r²SCAN predicts that F4 Mg1 Sn1 in C2/c, monoclinic has a mean Bader charge (Mg) of 1.80 e, a mean Bader charge (Sn) of 1.68 e and a mean Bader charge (F) of -0.87 e.
r2SCAN+rVV10 predicts that Br6 Cs2 Ru1 in Fm-3m, cubic has a mean Bader charge (Cs) of 0.85 e, a mean Bader charge (Ru) of 1.12 e and a mean Bader charge (Br) of -0.47 e.
r2SCAN+rVV10 gives Bi2 La4 Sb1 Se1 in P2/m, monoclinic a mean Bader charge (La) of 1.57 e, a mean Bader charge (Bi) of -1.58 e, a mean Bader charge (Sb) of -1.67 e and a mean Bader charge (Se) of -1.44 e.
r2SCAN+U predicts that MgNi4O8 in R-3m has a mean Bader charge (Mg) of 1.77 e, a mean Bader charge (Ni) of 1.48 e and a mean Bader charge (O) of -0.96 e.
r2SCAN+rVV10 predicts that Sc2S3-type diytterbium triselenide has a mean Bader charge (Yb) of 1.75 e and a mean Bader charge (Se) of -1.17 e.
r2SCAN+rVV10 gives C20H26Cl6N6O4Pu in P-1, triclinic a mean Bader charge (N) of -1.37 e, a mean Bader charge (H) of 0.30 e, a mean Bader charge (Pu) of 2.54 e, a mean Bader charge (C) of 0.31 e, a mean Bader charge (O) of -1.04 e and a mean Bader charge (Cl) of -0.68 e.
r²SCAN predicts that OsAsSe in P21/c has a mean Bader charge (Os) of 0.19 e, a mean Bader charge (As) of 0.09 e and a mean Bader charge (Se) of -0.27 e.
r²SCAN gives Ca2MgWO6 in C2/m a mean Bader charge (Ca) of 1.62 e, a mean Bader charge (Mg) of 1.76 e, a mean Bader charge (W) of 3.14 e and a mean Bader charge (O) of -1.36 e.